Calculated properties

a 5-atom Zn cluster on Ru(0001), lowest form found, unreacted with the surface
functional: r²SCAN+rVV10
remark: this method missed its lab check; a larger cell may hold a lower, longer shape
energy per atom relative to the bulk metal: -0.50 eV
binding energy per atom against free atoms (positive if bound): 2.19 eV
energy to split into adsorbed clusters of 3 and 2 atoms: 0.38 eV

zinc blende Al₀.₇₅Sc₀.₂₅N doped with 16.7% Y on the cation sites, stress-free, one quasi-random Al28Sc12Y8N48 cell
functional: HSE06 on r²SCAN+rVV10 geometries
remark: not checked against measurements
highest filled level relative to the wurtzite phase's (aligned at the anions): -0.10 eV
lowest empty level relative to the wurtzite phase's (aligned at the anions): -0.57 eV

gaseous Ge(OH)(hfac)⁺, doublet, cation of: (hexafluoroacetylacetonato)(hydroxo)germanium
functional: ωB97X-D3(BJ)
Hirshfeld charge on the Ge atom: 0.73 e
Hirshfeld charge on the hydroxo ligand: -0.02 e
Hirshfeld charge on the hexafluoroacetylacetonato ligand: 0.29 e
Hirshfeld spin population on the Ge atom: 0.64
Hirshfeld spin population on the hydroxo ligand: 0.19
Hirshfeld spin population on the hexafluoroacetylacetonato ligand: 0.17

organosilicate glass (SiCOH) with one methyl group to three Si (modelled as Si30C10O55H30), reaction Si-O + HCl → Si-Cl + H-O of one molecule with one Si-O bond, at one 1.63 Å bond picked as typical, with the attacked Si bonded to 3 O and 1 C, and the leaving O to 2 Si at an angle of 144° to the bond, in the product
functional: r²SCAN+rVV10
remark: the glass is a bond-switching model
Bader charge of the attacked Si: 3.05 e
Bader charge of the leaving O: -1.46 e
Bader charge of the molecule's Cl: -0.76 e
Bader charge of the transferred H: 0.64 e

amorphous InGaZnO₄ with a low mass density of 5.24 g cm⁻³, Zn atom (neighbours O at 1.90, 1.95, 2.07 and 2.11 Å; H at 1.77 Å; nearest metal Ga at 2.91 Å; 1.77 Å from the defect) at interstitial H (charge 0; as H on metal; nearest metals Zn at 1.8 Å, In at 2.4 Å, Zn at 2.6 Å, In at 2.7 Å and Zn at 2.8 Å)
functional: LAK on r²SCAN geometries
remark: a learned potential made the glass; the structure isn't a minimum in HSE06; this form is never the stable one in HSE06
net s spin on the atom (in its PAW sphere): -0.018 electrons
net p spin on the atom (in its PAW sphere): -0.007 electrons
net d spin on the atom (in its PAW sphere): 0.098 electrons

CH₂NH* → CH₂* + NH* on Rh(111)
functional: optB88-vdW//rev-vdW-DF2
remark: the same calculation in rev-vdW-DF2 missed its lab check
activation barrier from the adsorbed reactant: 1.34 eV
energy of the transition state relative to the gas-phase reactant: -0.31 eV

an O vacancy in amorphous In-Ga oxide (In:Ga = 1:5), mean over sites
functional: r²SCAN
remark: a learned potential made the glass; not checked against measurements
lowest single-hop barrier (charge +2, the vacancy moves): 0.67 eV

clean (100) surface of TiN, bis(ethylcyclopentadienyl)ruthenium adsorbed on a full inhibitor layer of hexanethiol (bound by HexSH → C6H13S* + ½ H2; 5.6 per nm²), less one molecule per cell,, 1.78 nm² cell
functional: transition-state theory on optB88-vdW//r²SCAN+rVV10
remark: not checked against measurements; with estimated vibrations
Arrhenius activation energy of molecular desorption (250 °C): 0.78 eV
log10 of the rate constant of molecular desorption in s⁻¹ (150 °C): 9.0
log10 of the rate constant of molecular desorption in s⁻¹ (250 °C): 10.8
log10 of the rate constant of molecular desorption in s⁻¹ (350 °C): 12.0

dissociative ionization of gas-phase NbO₂Cl by electron impact to give NbO₂⁺ + Cl + 2e⁻
functional: B2GP-PLYP-D3(BJ)//ωB97X-D3(BJ)
remark: not checked against measurements
thermochemical threshold energy at 0 K: 12.42 eV

wurtzite AlN alloyed with In and Y at 12.5% and 12.5% of the cation sites, respectively, stress-free, one quasi-random Al36In6Y6N48 cell, single domain
functional: GGA-PBEsol
remark: not checked against measurements
elastic constant C11: 293 GPa
elastic constant C12: 129 GPa
elastic constant C13: 113 GPa
elastic constant C33: 271 GPa
elastic constant C44: 83 GPa

Si2N2O (Cmc21), Al on Si's site, charge +1, spin 1, about C1 symmetry, nucleus: Si with 1 O at 1.60 Å and 3 N at 1.70 to 1.77 Å, 1.77 Å from the atom with the most spin
functional: DD-PBE0 on HSE06 geometries
net spin on the atom (in its Voronoi cell): -0.004 electrons

bare AlN (112̄0) surface, neutral C atom on N's site, 1.07 nm² cell
functional: r²SCAN+rVV10
remark: its k-points omit Γ, so the gap may be too wide
highest occupied level of the slab (with C in the fifth atomic layer, relative to vacuum): -5.84 eV
lowest unoccupied level of the slab (with C in the fifth atomic layer, relative to vacuum): -4.85 eV